Task: estimate the rev-vdW-DF2 result for PF3 adsorbed on Ni/Si-terminated NiSi(111) precovered with 13.0 Si per nm² (1.54 nm² cell) (remark: this method missed its lab check on clean surfaces; the search may have missed a lower arrangement of the layer).
Answer: ΔE_ads (negative for stable adsorption) -0.32 eV

Q: What does optB88-vdW//rev-vdW-DF2 give for MoO2 on the (321) surface of molybdenum precovered with 16.2 silicon atoms per nm² (surface cell area 1.11 nm²) (remark: the same calculation in rev-vdW-DF2 missed its lab check on clean surfaces; the surface itself rearranges)?
A: The ΔE_ads (negative for stable adsorption) is -6.02 eV and the shift in adsorption energy vs. the clean surface (positive if weaker) is 1.55 eV.

Q: What does RPBE//rev-vdW-DF2 give for Al/Rh-terminated RhAl(110) with adsorbed CH3Cl (remark: the same calculation in rev-vdW-DF2 missed its lab check)?
A: The ΔE_ads (negative for stable adsorption) is 0.09 eV and the formation energy taking CH4(g), HCl(g) and H2(g) as reference states is 1.03 eV.

Q: What does RPA@PBEsol//r2SCAN+rVV10 give for CH4 on α-cristobalite SiO2(101) with 4.9 single silanols per nm² (adsorbed as the whole molecule, 0.61 per square nanometre) (remark: the same calculation in CCSD(T)-corrected RPA+rSE missed its lab check)?
A: The binding energy to the surface (negative if bound) is -0.11 eV.

Q: What does rev-vdW-DF2//r2SCAN+rVV10 give for AlMe2Cl adsorbed on Si(111), with one CH3 on each top Si atom (adsorbed as the whole molecule, 0.87 per square nanometre) (remark: not checked against measurements; counts from the monomer, though the vapour can be largely dimers)?
A: The binding energy to the surface (negative if bound) is -0.41 eV.

Task: estimate the RPBE-D3//r2SCAN+rVV10 result for ZnEt2 adsorbed on aminated monoclinic HfO2(001), with 3.8 bridging NH2 and 3.8 bridging OH per nm² (coverage 0.95 per nm², intact) (remark: not checked against measurements; the surface is metastable, as it has a lower form).
Answer: binding energy to the surface (negative if bound) -0.96 eV

Q: What does rev-vdW-DF2 give for O3 adsorbed on Ru(0001), with a full layer of H in fcc hollows (coverage 0.99 per nm², intact) (remark: not checked against measurements; at best metastable, as a reacted form is lower in r2SCAN+rVV10; a bond of the surface opens)?
A: The binding energy to the surface (negative if bound) is -1.37 eV.

Q: What does rev-vdW-DF2 give for Al/Ni-terminated NiAl(110) with adsorbed Al(C2H5)Cl2 (remark: this method missed its lab check)?
A: The ΔE_ads (negative for stable adsorption) is -1.64 eV and the ΔE_form (ref. Al(s), CH4(g), HCl(g), H2(g)) is -2.39 eV.

Task: estimate the HSE06-D3//r2SCAN+rVV10 result for Te(tBu)2 adsorbed on hydroxylated α-Al2O3(0001), with 15.3 bridging OH per nm² (adsorbed as the whole molecule, 0.73 per square nanometre) (remark: not checked against measurements).
Answer: binding energy to the surface (negative if bound) -1.01 eV

Q: What does r2SCAN+rVV10 give for HBr on bare beta-Ga2O3(010) (adsorbed as the whole molecule, 0.73 per square nanometre) (remark: not checked against measurements; the surface is metastable, as it has a lower form; at best metastable, as a reacted form is lower in r2SCAN+rVV10)?
A: The binding energy to the surface (negative if bound) is -0.74 eV.

Task: estimate the HSE06-D3//r2SCAN+rVV10 result for Hf(NMe2)4 adsorbed on amorphous Si2N2O with 1.7 NH2, 3.4 OH and 3.4 NH per nm² (adsorbed as the whole molecule, 0.85 per square nanometre) (remark: not checked against measurements; one small patch, and a learned potential made the glass; the surface is metastable, as it has a lower form).
Answer: binding energy to the surface (negative if bound) -1.40 eV

Q: What does rev-vdW-DF2 give for the NH3 adsorption complex on clean W(110) (adsorbed as the whole molecule, 0.88 per square nanometre) (remark: the same calculation in r2SCAN+rVV10 missed its lab check)?
A: The binding energy to the surface (negative if bound) is -1.22 eV.